First-principles data

With LAK on r²SCAN geometries, we obtain for an O atom (bonded to 1 In, 1 Ga and 2 Zn; 3.18 Å from the defect) at an O vacancy holding one H (charge +1; as H on metal; the missing O was bonded to 1 In and 3 Zn; nearest metals Zn at 1.9 Å, Zn at 2.3 Å, In at 2.6 Å, Zn at 2.9 Å and Ga at 3.2 Å) in a-InGaZnO$_4$ (cooling rate 270 K/ps) (remark: such values missed their lab check; a learned potential made the glass; includes a lasting rearrangement of the glass) an electric quadrupole coupling constant C_Q of the O-17 nucleus of 2.49 MHz.